Calculated properties

We ran DFT-r2SCAN on interstitial fluorine in B4 Nb2 Ta1 (Immm) and found that its single-atom fluorine binding energy in the host is -1.63 eV, its ΔV_rel(F_i) is 11.5 Å³ and its difference in total cell magnetic moment (with minus without one interstitial F atom) is 0.00 Bohr magnetons.

We ran DFT-r2SCAN on interstitial F in ZrNb5C4 (C2/m) and found that its single-atom fluorine binding energy in the host is 2.70 eV, its ΔV_rel(F_i) is 3.8 Å³ and its difference in total cell magnetic moment (with minus without one interstitial F atom) is 0.00 Bohr magnetons.

We ran DFT-r2SCAN on interstitial fluorine in monoclinic dysprosium sesquioxide (C2/m) (remark: with the framework broken) and found that its single-atom fluorine binding energy in the host is 1.33 eV.

When interstitial fluorine in B8 Ga1 Ni9 (Cmcm) is calculated with DFT-r2SCAN, the single-atom fluorine binding energy in the host is 0.31 eV, the ΔV_rel(F_i) is 10.4 Å³ and the difference in total cell magnetic moment (with minus without one interstitial F atom) is 0.00 Bohr magnetons.

We ran DFT-r2SCAN on interstitial fluorine in orthorhombic perovskite gadolinium orthogallate (remark: with the framework broken) and found that its single-atom fluorine binding energy in the host is -0.86 eV.

We ran DFT-r2SCAN on interstitial F in Hf4TaN4 (I4/m) and found that its single-atom fluorine binding energy in the host is 1.97 eV, its ΔV_rel(F_i) is 6.4 Å³ and its difference in total cell magnetic moment (with minus without one interstitial F atom) is 0.00 Bohr magnetons.

When interstitial fluorine in Ba2 Fe6 O11 (Pnnm) is calculated with r²SCAN+U, the single-atom fluorine binding energy in the host is 2.00 eV, the ΔV_rel(F_i) is -0.2 Å³ and the difference in total cell magnetic moment (with minus without one interstitial F atom) is 1 Bohr magnetons.

We ran r²SCAN+rVV10 on interstitial F in Ca3Pd4Bi8 (Pbam) and found that its single-atom fluorine binding energy in the host is 3.41 eV, its ΔV_rel(F_i) is 8.4 Å³ and its difference in total cell magnetic moment (with minus without one interstitial F atom) is 0.00 Bohr magnetons.